Computed values

Calculations on Cu5InF8 [No. 12] with PET-MAD-S 1.6 (machine-learned potential) (remark: doubtful: it relaxed to a cell whose proportions differ from the given one's by over 8%) yield a lowest optical phonon at the zone centre (negative if imaginary) of -28.02 cm⁻¹.
Calculations on ZrCu4Cd [No. 216] with PBEsol yield a Poisson's ratio (Hill average) of 0.294, a longitudinal speed of sound in a polycrystal of 5.164 km/s, a transverse speed of sound in a polycrystal of 2.787 km/s and an elastic Debye temperature of 384.1 K.
Calculations on Mo3CrAl2C2 [No. 156] with WC yield a theoretical band gap of 0.0 eV.
Calculations on NbMo3Se7Te [No. 156] (-1% biaxial strain in the (0001) plane) with rev-vdW-DF2 yield a volume of 21 Å³/atom.